Computed values

With ωB97X-D3(BJ), we obtain for the transition state of the gas-phase protolysis GeCl4 + HBr → GeBrCl3 + HCl (singlet path) a r(Ge–Cl) for the bond being broken of 2.40 Å, a Mayer bond order (MBO) of the Ge–Cl bond being broken of 0.59, a r(H–Br) for the bond being broken of 1.79 Å, a Mayer bond order (MBO) of the H–Br bond being broken of 0.36, a forming Ge–Br bond length of 2.58 Å and a Mayer bond order (MBO) of the Ge–Br bond being formed of 0.64.